First-principles data

formula	symmetry	system	theory	result
ordered TaWS3.5Te0.5	P3m1	-	LDA	near-Fermi-level density of states (DOS, window half-width ≈ 0.4 eV) 0.416 states/eV per atom
bixbyite-type Ni2O3	-	-	LDA	near-Fermi-level density of states (DOS, window half-width ≈ 0.4 eV) 0.663 states/eV per atom; highest spin moment of any atom 0.000 Bohr magnetons
Pt4Cu3AgAs8	P-3m1	-	vdW-DF2	near-Fermi-level density of states (DOS, window half-width ≈ 0.4 eV) 0.407 states/eV per atom
NbNi5Mo6	Immm	-	HSE06	near-Fermi-level density of states (DOS, window half-width ≈ 0.4 eV) 0.784 states/eV per atom
ZrV2O6	Cm	two-up, one-down spin sequence	WC	near-Fermi-level density of states (DOS, window half-width ≈ 0.4 eV) 0.597 states/eV per atom; spin polarization near EF 24.01 %; highest spin moment of any atom 0.814 Bohr magnetons; energy relative to the ferromagnetically initialized solution 74.91 meV per V atom
Pd2AuSn	Pmmm	-	TPSS	near-Fermi-level density of states (DOS, window half-width ≈ 0.4 eV) 0.502 states/eV per atom
Ta3Ge	I-4	+1.5% biaxial strain in the (001) plane	BEEF-vdW	near-Fermi-level density of states (DOS, window half-width ≈ 0.4 eV) 0.661 states/eV per atom
V2Co3NiSi6	R3m	-	PBEsol	near-Fermi-level density of states (DOS, window half-width ≈ 0.4 eV) 0.443 states/eV per atom
ZrTa2VS8	P2/m	-	r2SCAN+D3(BJ)	near-Fermi-level density of states (DOS, window half-width ≈ 0.4 eV) 0.360 states/eV per atom; spin polarization near EF 40.72 %; highest spin moment of any atom 1.691 Bohr magnetons
Ta2WSi3C6	P3m1	-	HSE12s	near-Fermi-level density of states (DOS, window half-width ≈ 0.4 eV) 0.189 states/eV per atom
GaAl2B5N8	P3m1	-	rVV10	near-Fermi-level density of states (DOS, window half-width ≈ 0.4 eV) 0.094 states/eV per atom
InGaAlSb3	Cm	-	MVS	near-Fermi-level density of states (DOS, window half-width ≈ 0.4 eV) 0.400 states/eV per atom
Pd5AuSb3	P6_3/mcm	at 2.5 GPa	PBEsol	near-Fermi-level density of states (DOS, window half-width ≈ 0.4 eV) 0.393 states/eV per atom
HfRhPb	Pnma	+1.5% strain along the [100] axis, no transverse cell relaxation	r²SCAN	near-Fermi-level density of states (DOS, window half-width ≈ 0.4 eV) 0.537 states/eV per atom; E_strain 1.537 meV atom⁻¹; stress along the uniaxial loading direction (positive for tension) 1.634 GPa
NbCoGe	Pnma	+2.25% strain along the [001] axis, no transverse cell relaxation	vdW-DF2	near-Fermi-level density of states (DOS, window half-width ≈ 0.4 eV) 0.657 states/eV per atom
NiCo5Ge3	P63/mcm	at 6 GPa	LDA (VWN)	near-Fermi-level density of states (DOS, window half-width ≈ 0.4 eV) 1.035 states/eV per atom
MgCu2O3	Pmmn	-	PBEsol	near-Fermi-level density of states (DOS, window half-width ≈ 0.4 eV) 0.358 states/eV per atom
CrFePt2	C2/m	-	r²SCAN	near-Fermi-level density of states (DOS, window half-width ≈ 0.4 eV) 0.984 states/eV per atom; spin polarization near EF 9.28 %; highest spin moment of any atom 3.164 Bohr magnetons
TiAu4	Pnma	-	r2SCAN+SOC	near-Fermi-level density of states (DOS, window half-width ≈ 0.4 eV) 0.420 states/eV per atom
Mg3HfIr8	P3m1	-	r²SCAN	near-Fermi-level density of states (DOS, window half-width ≈ 0.4 eV) 0.574 states/eV per atom
ordered Ba1.5Sr0.5NiPO6	P-4m2	-	AM05	near-Fermi-level density of states (DOS, window half-width ≈ 0.4 eV) 0.525 states/eV per atom; spin polarization near EF -68.42 %; highest spin moment of any atom 1.623 Bohr magnetons
WCu3Al2	P6_3/mmc	-	r²SCAN	near-Fermi-level density of states (DOS, window half-width ≈ 0.4 eV) 0.403 states/eV per atom
Hf3ZrSe3Te5	P3m1	at 4 GPa	LDA	near-Fermi-level density of states (DOS, window half-width ≈ 0.4 eV) 0.283 states/eV per atom
Ni2CuAuSe8	C2/m	-	LDA	near-Fermi-level density of states (DOS, window half-width ≈ 0.4 eV) 0.482 states/eV per atom
Hf2Sn3Se10	C2/m	(001)-plane biaxial strain: +0.75%	vdW-DF2	near-Fermi-level density of states (DOS, window half-width ≈ 0.4 eV) 0.272 states/eV per atom
Mn3GeSn2	P6/mmm	ferromagnetic (0001) planes stacked antiferromagnetically	MGGAC	near-Fermi-level density of states (DOS, window half-width ≈ 0.4 eV) 0.625 states/eV per atom; highest spin moment of any atom 3.401 Bohr magnetons
Zr4Ir3RhPt4Zn4	P-43m	-	r²SCAN	near-Fermi-level density of states (DOS, window half-width ≈ 0.4 eV) 0.528 states/eV per atom
ZrNb2AlC2	P6_3/mmc	-	r²SCAN	near-Fermi-level density of states (DOS, window half-width ≈ 0.4 eV) 0.285 states/eV per atom
TiCuAg	P6/mmm	-	TM	near-Fermi-level density of states (DOS, window half-width ≈ 0.4 eV) 0.746 states/eV per atom
ordered Hf0.5Zr0.5WCN	C2/m	in the HfZrTi2C2N2 lattice	r2SCAN+D3(BJ)	near-Fermi-level density of states (DOS, window half-width ≈ 0.4 eV) 0.399 states/eV per atom
SrPd6Bi	Cmmm	-	vdW-DF3-opt1	near-Fermi-level density of states (DOS, window half-width ≈ 0.4 eV) 0.468 states/eV per atom
BaEu2Cu6Al3	C2/m	-	TM	near-Fermi-level density of states (DOS, window half-width ≈ 0.4 eV) 1.508 states/eV per atom; spin polarization near EF 65.81 %; highest spin moment of any atom 6.446 Bohr magnetons